First-principles data

According to HSE06, substitutional F in Si has a charge-state transition level (0/+1) referenced to the VBM of 0.46 eV, a donor ionization energy (0/+1) of 0.68 eV, an acceptor ionization energy (−1/0) of 0.92 eV and a charge-state transition level (−1/0) under the CBM of 0.22 eV.
At the r2SCAN+rVV10//rev-vdW-DF2 level, CH$_{3}$C(CH$_{2}$)(CH$_{3}$)NH$_{2}$(ad) → CH$_{3}$C(CH$_{2}$)$_{2}$NH$_{2}$(ad) + H(ad) on β-Mo$_{2}$N(001) (Mo/N-terminated) (remark: the same calculation in rev-vdW-DF2 missed its lab check) shows an E$_{a}$ from the adsorbed reactant of 0.66 eV.